DFT results

Task: estimate the LAK on r2SCAN geometries result for an H atom (neighbours Zn at 1.62 Å (which has 3 O), Zn at 1.87 Å (4 O), Zn at 2.05 Å (4 O); nearest O at 2.69 and 2.72 Å) at interstitial H (charge -1; as H on metal; nearest metals Zn at 1.6 Å, Zn at 1.9 Å, Zn at 2.1 Å, Zn at 3.0 Å and Zn at 3.1 Å) in amorphous In-Zn mixed oxide with a molar In-to-Zn ratio of 1:5 (remark: such values missed their lab check, which had only other elements; a learned potential made the glass; usually not the lowest form at this charge).
Answer: ²H QCC (C_Q) 0.058 MHz and EFG asymmetry parameter η 0.57

Q: What does HSE06 on r2SCAN geometries give for an H atom (neighbours In at 1.87 Å (which has 5 O); nearest O at 2.53 and 2.64 Å) at an O vacancy with one H 2.6 Å away (charge -1; as H on metal; the missing O was bonded to 4 In; the metals nearest to the vacant site are In at 1.8 Å, In at 2.1 Å, In at 2.3 Å, In at 3.0 Å and In at 3.9 Å) in In2O3 with an amorphous structure (remark: such values missed their lab check, which had only other elements; a learned potential made the glass; it may ionize in a larger cell; metals trap two of the electrons, and in HSE06 such forms are almost never as stable as charge +1)?
A: The ²H QCC (C_Q) is 0.040 MHz and the EFG asymmetry parameter η is 0.21.

Q: What does HSE06 on r2SCAN geometries give for an H atom (of a hydroxyl; nearest O at 0.977 and 1.74 Å; its O has Ga at 1.93 Å (which has 5 O), In at 2.14 Å (6 O)) at interstitial H (charge -1; as a hydroxyl; nearest metals In at 2.6 Å, Ga at 2.6 Å, In at 2.7 Å, Ga at 2.8 Å and In at 2.8 Å) in amorphous In-Ga-Zn oxide (In:Ga:Zn = 2:3:1) (remark: such values missed their lab check, which had only other elements; a learned potential made the glass; metals trap two of the electrons, and in HSE06 such forms are almost never as stable as charge +1; includes a lasting rearrangement of the glass)?
A: The ²H QCC (C_Q) is 0.246 MHz and the EFG asymmetry parameter η is 0.04.

Task: estimate the HSE06 on r2SCAN geometries result for an H atom (neighbours Zn at 1.62 Å (which has 3 O), Zn at 1.67 Å (3 O); nearest O at 2.57 and 2.75 Å) at an O vacancy holding one H (charge -1; as H on metal; the missing O was bonded to 2 In and 2 Zn; nearest metals Zn at 2.1 Å, Zn at 2.2 Å, In at 2.5 Å, In at 2.5 Å and In at 3.2 Å) in amorphous In-Zn oxide (In:Zn = 2:1) (remark: such values missed their lab check, which had only other elements; a learned potential made the glass; the structure isn't a minimum in HSE06; it may ionize in a larger cell; metals trap two of the electrons, and in HSE06 such forms are almost never as stable as charge +1; includes a lasting rearrangement of the glass).
Answer: ²H QCC (C_Q) 0.057 MHz and EFG asymmetry parameter η 0.76

Task: estimate the DFT-r2SCAN result for an H atom (of a hydroxyl; nearest O at 1.005 and 1.61 Å; its O has Ga at 1.96 Å (which has 5 O), Ga at 1.97 Å (5 O)) at interstitial H (charge +1; as a hydroxyl; nearest metals Ga at 2.3 Å, Ga at 2.4 Å, Ga at 2.5 Å, Ga at 2.6 Å and Ga at 3.4 Å) in amorphous Ga-Zn oxide (Ga:Zn = 5:1) (remark: such values missed their lab check, which had only other elements; a learned potential made the glass; includes a lasting rearrangement of the glass).
Answer: ²H QCC (C_Q) 0.178 MHz and EFG asymmetry parameter η 0.19

Task: estimate the LAK on r2SCAN geometries result for an H atom (neighbours Zn at 1.61 Å (which has 3 O), Ga at 1.84 Å (3 O); nearest O at 2.48 and 2.54 Å) at an O vacancy holding one H (charge -1; as H on metal; the missing O was bonded to 1 In, 1 Ga and 1 Zn; nearest metals Ga at 1.5 Å, Zn at 1.9 Å, In at 2.0 Å, Zn at 3.4 Å and Zn at 3.7 Å) in amorphous In-Ga-Zn oxide (In:Ga:Zn = 2:1:2) (remark: such values missed their lab check, which had only other elements; a learned potential made the glass; it may ionize in a larger cell; metals trap two of the electrons, and in HSE06 such forms are almost never as stable as charge +1).
Answer: ²H QCC (C_Q) 0.064 MHz and EFG asymmetry parameter η 0.41

Q: What does DFT-r2SCAN give for an H atom (neighbours Zn at 1.63 Å (which has 3 O), Zn at 1.89 Å (4 O), In at 2.13 Å (5 O); nearest O at 2.37 and 2.84 Å) at an O vacancy holding one H (charge -1; as H on metal; the missing O was bonded to 1 In and 2 Zn; nearest metals Zn at 1.8 Å, Zn at 2.0 Å, In at 2.1 Å, In at 3.3 Å and Ga at 3.4 Å) in a-InGaZnO (In:Ga:Zn = 3:1:2) (remark: such values missed their lab check, which had only other elements; a learned potential made the glass; it may ionize in a larger cell; metals trap two of the electrons, and in HSE06 such forms are almost never as stable as charge +1)?
A: The ²H QCC (C_Q) is 0.049 MHz and the EFG asymmetry parameter η is 0.74.

Task: estimate the HSE06 on r2SCAN geometries result for an H atom (of a hydroxyl; nearest O at 0.970 and 2.68 Å; its O has Zn at 2.00 Å (which has 4 O), Zn at 2.03 Å (4 O), Zn at 2.13 Å (4 O)) at interstitial H (charge -1; as a hydroxyl; nearest metals Zn at 2.3 Å, In at 2.4 Å, Zn at 2.5 Å, Zn at 2.6 Å and In at 3.1 Å) in amorphous In-Zn mixed oxide with a molar In-to-Zn ratio of 1:2 (remark: such values missed their lab check, which had only other elements; a learned potential made the glass; it may ionize in a larger cell; metals trap two of the electrons, and in HSE06 such forms are almost never as stable as charge +1; includes a lasting rearrangement of the glass).
Answer: ²H QCC (C_Q) 0.290 MHz and EFG asymmetry parameter η 0.03

Task: estimate the LAK on r2SCAN geometries result for an H atom (neighbours Ga at 1.59 Å (which has 5 O); nearest O at 2.65 and 2.70 Å) at interstitial H (charge -1; as H on metal; nearest metals Ga at 1.6 Å, Ga at 2.9 Å, In at 3.0 Å, Zn at 3.5 Å and Ga at 3.5 Å) in amorphous In-Ga-Zn oxide (In:Ga:Zn = 3:2:1) (remark: such values missed their lab check, which had only other elements; a learned potential made the glass; usually not the lowest form at this charge).
Answer: ²H QCC (C_Q) 0.070 MHz and EFG asymmetry parameter η 0.04